DFT results

We ran PET-OMat-S (machine-learned potential) on NiCuAl2 (P4/mmm) and found that its stiffness matrix element C44 is 100.3 GPa, its νH is 0.321, its longitudinal sound velocity vl (polycrystalline) is 6.030 km s⁻¹, its polycrystalline transverse sound velocity is 3.098 km s⁻¹ and its Debye temperature from elastic constants is 444.1 K. We ran PET-MAD-S 1.6 (machine-learned potential) on Ga5AlP4As2 (P3m1) and found that its stiffness matrix element C44 is 38.59 GPa, its νH is 0.241 and its empirically estimated Vickers hardness is 7.079 GPa. When HgZnSnSe4 (I-4) is calculated with PET-OMAD-S (machine-learned potential), the stiffness matrix element C44 is 24.07 GPa, the Γ-point frequency of the computational cell's topmost phonon branch is 227.1 1/cm, the νH is 0.261, the longitudinal sound velocity vl (polycrystalline) is 2.853 km s⁻¹, the polycrystalline transverse sound velocity is 1.622 km s⁻¹ and the Debye temperature from elastic constants is 179.5 K. When ordered Cd0.5Hg0.5Se0.5Te0.5 (P3m1) is calculated with Stillinger-Weber (force field), the stiffness matrix element C44 is 18.58 GPa, the νH is 0.310, the longitudinal sound velocity vl (polycrystalline) is 3.244 km s⁻¹, the polycrystalline transverse sound velocity is 1.701 km s⁻¹ and the Debye temperature from elastic constants is 181.0 K. We ran MACE-MPA-0 (machine-learned potential) on ordered GaP0.4As0.4Sb0.2 (R3m) and found that its stiffness matrix element C44 is 30.73 GPa, its νH is 0.279, its empirically estimated Vickers hardness is 4.995 GPa, its longitudinal sound velocity vl (polycrystalline) is 4.743 km s⁻¹, its polycrystalline transverse sound velocity is 2.627 km s⁻¹ and its Debye temperature from elastic constants is 303.6 K. We ran MACE-MPA-0 (machine-learned potential) on InGa3Al2N6 (P3m1) and found that its stiffness matrix element C44 is 72.09 GPa, its νH is 0.258 and its empirically estimated Vickers hardness is 13.75 GPa. When MoSiC2 (P-4m2) is calculated with PET-OMAD-S (machine-learned potential), the stiffness matrix element C44 is 60.33 GPa and the νH is 0.391. When 1T-hafnium(IV) sulfide is calculated with PBE+D3(BJ), the stiffness matrix element C44 is 12.10 GPa and the νH is 0.209. We ran r2SCAN meta-GGA on LuSi2NbO8 (I-4m2) and found that its stiffness matrix element C44 is 102.2 GPa, its νH is 0.294, its longitudinal sound velocity vl (polycrystalline) is 7.914 km s⁻¹, its polycrystalline transverse sound velocity is 4.273 km s⁻¹ and its Debye temperature from elastic constants is 641.5 K. We ran PET-MAD-S 1.6 (machine-learned potential) on ordered Sc0.5In0.5N (I4_1/amd) and found that its stiffness matrix element C44 is 143.2 GPa. When Fe2NiNO (I4mm) is calculated with PET-OMat-S (machine-learned potential) (remark: doubtful: it relaxed to a cell whose proportions differ from the given one's by over 8%), the stiffness matrix element C44 is 51.23 GPa. We ran vdW-DF-cx on CdI2-type magnesium diiodide and found that its stiffness matrix element C44 is 7.63 GPa and its νH is 0.241.